DFT results

amorphous In-Ga-Zn-O (In:Ga:Zn = 2:1:3), O atom (bonded to 3 In; 2.97 Å from the defect) at an O vacancy (charge +2; the missing O was bonded to 3 In and 1 Zn; nearest metals In at 2.1 Å, In at 2.4 Å, In at 2.7 Å, Zn at 2.8 Å and Zn at 3.4 Å) by HSE06 on r²SCAN geometries (remark: such values missed their lab check; a learned potential made the glass; includes a lasting rearrangement of the glass) -> oxygen-17 quadrupolar coupling C_Q 5.00 MHz
a-GaZnO (Ga:Zn = 2:1), O atom (bonded to 2 Ga and 1 Zn at 1.83 to 2.02 Å), defect-free, quenched sample 7 by HSE06 on r²SCAN geometries (remark: such values missed their lab check; a learned potential made the glass) -> oxygen-17 quadrupolar coupling C_Q 5.17 MHz
amorphous In-Ga-Zn-O (In:Ga:Zn = 3:2:1), O atom (bonded to 3 In and 1 Ga at 2.00 to 2.19 Å), defect-free, quenched sample 6 by r²SCAN (remark: such values missed their lab check; a learned potential made the glass; the sign means little, as η is near 1) -> oxygen-17 quadrupolar coupling C_Q 3.24 MHz, asymmetry parameter of the nuclear quadrupole interaction 0.91
amorphous In-Ga oxide (In:Ga = 2:1), O atom (neighbours Ga at 1.86 Å (which has 4 O), In at 2.12 Å (6 O), In at 2.14 Å (5 O); 2.58 Å from the defect) at interstitial H (charge -1; as H on metal; nearest metals In at 1.8 Å, In at 1.8 Å, Ga at 3.0 Å, Ga at 3.1 Å and In at 3.3 Å) by LAK on r²SCAN geometries (remark: such values missed their lab check; a learned potential made the glass; usually not the lowest form at this charge) -> oxygen-17 quadrupolar coupling C_Q 4.04 MHz, asymmetry parameter of the nuclear quadrupole interaction 0.10
amorphous In-Ga-Zn-O (In:Ga:Zn = 1:2:1), O atom (bonded to 1 In, 2 Ga and 1 Zn at 1.92 to 2.18 Å), defect-free, quenched sample 8 by r²SCAN (remark: such values missed their lab check; a learned potential made the glass) -> oxygen-17 quadrupolar coupling C_Q -1.25 MHz, asymmetry parameter of the nuclear quadrupole interaction 0.27
a-InZnO (In:Zn = 5:1), O atom (bonded to 3 In and 1 Zn; 2.32 Å from the defect) at an O vacancy (charge 0; the missing O was bonded to 3 In; nearest metals In at 2.3 Å, In at 2.3 Å, In at 2.4 Å, In at 2.8 Å and In at 3.2 Å) by r²SCAN (remark: such values missed their lab check; a learned potential made the glass; the sign means little, as η is near 1) -> oxygen-17 quadrupolar coupling C_Q -3.03 MHz, asymmetry parameter of the nuclear quadrupole interaction 0.97
a-GaZnO (Ga:Zn = 1:1), O atom (bonded to 1 Ga and 3 Zn; 3.26 Å from the defect) at an O vacancy with one H 2.4 Å away (charge -1; as H on metal; the missing O was bonded to 1 Ga and 2 Zn; the metals nearest to the vacant site are Ga at 1.4 Å, Zn at 1.6 Å, Zn at 1.7 Å, Ga at 3.3 Å and Ga at 3.4 Å) by HSE06 on r²SCAN geometries (remark: such values missed their lab check; a learned potential made the glass; metals trap two of the electrons) -> oxygen-17 quadrupolar coupling C_Q -2.41 MHz
a-InZnO (In:Zn = 1:2), O atom (bonded to 1 In and 3 Zn; 2.68 Å from the defect) at an O vacancy holding one H (charge -1; as H on metal; the missing O was bonded to 2 In and 2 Zn; nearest metals Zn at 1.9 Å, In at 1.9 Å, Zn at 2.4 Å, In at 2.6 Å and Zn at 3.0 Å) by r²SCAN (remark: such values missed their lab check; a learned potential made the glass; it may ionize in a larger cell; metals trap two of the electrons, and in HSE06 such forms are almost never as stable as charge +1) -> oxygen-17 quadrupolar coupling C_Q -1.89 MHz, asymmetry parameter of the nuclear quadrupole interaction 0.65